* orthorhombic titanium disilicide (TiSi2) (space group Fddd), V_Si–He complex, He next to 1 Ti: r²SCAN+rVV10 on rescaled r²SCAN geometries (remark: not checked against measurements) interstitial He–vacancy binding energy without zero-point correction (positive = attractive) 2.70 eV, He–vacancy binding energy (relative to interstitial He, positive for attraction, with r2SCAN ZPE correction) 2.73 eV
* Ni (space group Fm-3m), He trapped at a vacancy, ferromagnetic, He next to 12 Ni: PBEsol on rescaled RPBE geometries (remark: not checked against measurements) interstitial He–vacancy binding energy without zero-point correction (positive = attractive) 2.72 eV, He–vacancy binding energy (relative to interstitial He, positive for attraction, including RPBE zero-point energy) 2.72 eV